Computed values

We ran r²SCAN+U fit to orders, Monte Carlo on Mn2Ba2O5 in Cmcm (transition: Néel) and found that its Néel temperature by the fit to orders is 398 K.